## transition state for diffusion of H into the Al-terminated γ-TiAl(110) surface, indices of the four-atom cell, the most weakly bound atom of an adsorbed layer of 10.2 H atoms/nm² (7 per cell), with the others left on the surface, between its most stable site on the surface and that up to 2.15 Å deep
rev-vdW-DF2 results
H height above the topmost atoms of the clean surface: -1.25 Å
distance from the hydrogen atom to its nearest aluminum neighbor: 1.76 Å
distance from the hydrogen atom to its nearest titanium neighbor: 1.79 Å
shortest distance from the H atom to another H atom: 1.93 Å
distance d_H–H to the nearest neighbouring H of the overlayer: 1.93 Å
net Bader charge of H: -0.97 e

## single H-for-Ni substitution (site depth 0.7 Å) in Ni-terminated δ-Ni2Si(100), lattice parameters b < a < c, off-centre H in the vacancy, with vacancy formation
rev-vdW-DF2 results
H height above the topmost atoms of the clean surface: 0.76 Å
shift of H from its lattice site: 2.08 Å
distance from the hydrogen atom to its nearest nickel neighbor: 1.62 Å
distance from the hydrogen atom to its nearest silicon neighbor: 1.71 Å
net Bader charge of H: -0.45 e
max. host atom displacement: 0.29 Å